{"formula": "Ti2GeSi3", "sg": "Pmm2", "case": "(110) surface, 9.0 Å film", "xc": "r2SCAN meta-GGA", "surface energy σ [J m⁻²]": 1.44}
{"formula": "HfZrRuRh (110) surface", "sg": "F-43m, No. 216", "case": "film thickness 6.9 Å", "xc": "HSE06 hybrid DFT", "calculated band gap [eV]": 0.00}
{"formula": "La3In2Ga2", "sg": "C2/m, No. 12", "xc": "r2SCAN meta-GGA", "volume per atom [Å³ per atom]": 28.9}
{"formula": "orthorhombic lanthanum orthotantalate", "case": "C_{O} center (site 1 of 4), 12.5% C substitution", "xc": "HISS", "calculated maximum bandgap in the neighbourhood of the Fermi energy [eV]": 2.120, "calculated gap between the highest occupied and lowest unoccupied levels [eV]": 2.120, "net μ_spin per cell [μB]": 2, "maximum local spin moment [μB]": 1.138}
{"formula": "Ti2Rh3Cu (10-10) surface", "sg": "P-3m1, No. 164", "case": "film thickness 11.1 Å", "xc": "HISS", "density of states within about 0.2 eV of the Fermi energy [states/eV per atom]": 0.413}
{"formula": "BeTlBr3 (001) surface", "sg": "C2/m, No. 12", "case": "film thickness 5.4 Å", "xc": "HISS+SOC", "electron affinity χ [eV]": 2.91}
{"formula": "Hf2FePtSb2 (110) surface", "sg": "I-42d, No. 122", "case": "film thickness 6.6 Å", "xc": "LDA+U", "magnetic moment [μB/atom]": 0.22}
{"formula": "UAsS", "sg": "P4/nmm", "case": "(100) surface, 3.8 Å film", "xc": "DFT (PBEsol)", "mean nearest-neighbour (NN) spacing [Å]": 2.690, "slab thickness d between the centres of the outermost atoms [Å]": 2.523, "shortest interatomic distance [Å]": 2.659}